First-principles data

MgBeSe2 (space group I-42d) by PBEsol, with the gap widened to HSE06's => high-frequency dielectric constant with the band gap corrected to the HSE06 value 4.9, ε<sub>static</sub> (E<sub>g</sub> widened to the HSE06 value) 7.5
CdSmCsSe<sub>3</sub> (space group Cmcm) by r2SCAN (remark: 4f moments left out) => magnetic moment 0.00 μB/atom
CdSr<sub>2</sub>P<sub>2</sub> (001) surface (space group Cmc2<sub>1</sub>) by r²SCAN+rVV10 (remark: may be polar) => surface formation energy 0.95 J m-2
HgMg<sub>3</sub>S<sub>4</sub> (space group P-43m) by r²SCAN+rVV10 => magnetic moment 0.00 μB/atom